Calculations on KIrS2 (P-3m1) with RPA@r2SCAN yield a ΔEf of -0.9 eV/atom.
With MS1, we obtain for LiNbRhTl (F-43m) a ΔEf of -0.3 eV/atom.
Calculations on YGa2Si2 (C2/m) with r2SCAN yield a ΔEf of -0.2 eV/atom.
With PBEsol, we obtain for ScNbFe4 (F-43m) a ΔEf of -0.2 eV/atom.
With r2SCAN+SOC, we obtain for CaLa2Te3 (P-3m1) a ΔEf of -1.8 eV/atom.
Calculations on Zn3CdO2Se2 (C2) with PBEsol yield a ΔEf of -0.9 eV/atom.
With SevenNet-l3i5 (machine-learned potential), we obtain for Ru2AuAl3 (Cmmm) a ΔEf of -0.6 eV/atom.
With r2SCAN, we obtain for half-Heusler CoNbSb (F-43m) a ΔEf of -0.2 eV/atom.
Calculations on Ag2GaBTe2Se2 (C2) with PBEsol+D3 yield a ΔEf of -0.1 eV/atom.
With HSE06, we obtain for MgBeAsH (P3m1) a ΔEf of -0.3 eV/atom.
Calculations on RbPbSbBr2Cl4 (C2) with vdW-DF3-opt1 yield a ΔEf of -1.3 eV/atom.
Calculations on Pt2S2SeTe (Pm) with HSE06+D3(BJ) yield a ΔEf of -0.5 eV/atom.
With r2SCAN, we obtain for TiTa2B4 (Immm) a ΔEf of -1.0 eV/atom.
With HSE06, we obtain for GdSnO (P4/nmm) a ΔEf of -2.2 eV/atom.
Calculations on Ti3SnO8 (Immm) with r2SCAN+D3(BJ) yield a ΔEf of -3.0 eV/atom.
Calculations on CaSnSeO6 (P312) with r2SCAN+D3(BJ) yield a ΔEf of -1.7 eV/atom.
Calculations on Ti2ZnGa (P4/mmm) with r2SCAN yield a ΔEf of -0.4 eV/atom.
Calculations on ZrRuNiAl (F-43m) with r2SCAN yield a ΔEf of -0.6 eV/atom.
With r2SCAN, we obtain for W3Rh2Pt (P4/mmm) a ΔEf of -0.2 eV/atom.
With HSE06, we obtain for NbPt2 (Immm) a ΔEf of -0.9 eV/atom.
With PBEsol, we obtain for NiSnP (F-43m) a ΔEf of -0.1 eV/atom.
With LDA, we obtain for CPb3 (P3m1) (remark: doubtful: it includes the strain energy of another functional's geometry) a ΔEf of 0.8 eV/atom.
Calculations on Zr3MoPt2 (P4/mmm) with mBEEF (remark: doubtful: it includes the strain energy of another functional's geometry) yield a ΔEf of -0.8 eV/atom.
With r2SCAN+rVV10, we obtain for Ge4Se3S (Pm) a ΔEf of -0.2 eV/atom.
With HSE06, we obtain for CaZnW2O8 (I-4) a ΔEf of -2.2 eV/atom.
With PBEsol, we obtain for K2P2SO5 (Imm2) a ΔEf of -1.9 eV/atom.
Calculations on Ca2IrGaN (P4/mmm) with PBEsol yield a ΔEf of -0.6 eV/atom.
Calculations on ScZrRuIr (F-43m) with MS-B86bl yield a ΔEf of -0.8 eV/atom.
Calculations on Ta4Ni3 (P6/mmm) with BLYP (remark: doubtful: it includes the strain energy of another functional's geometry) yield a ΔEf of -0.2 eV/atom.
With mBEEF, we obtain for CdAl2S4 (I4/m) a ΔEf of -1.1 eV/atom.
Calculations on LaRhSi (P4/nmm) with SCAN (remark: doubtful: it includes the strain energy of another functional's geometry) yield a ΔEf of -1.0 eV/atom.
With LDA, we obtain for Ti6BAs2 (P-62m) a ΔEf of -0.9 eV/atom.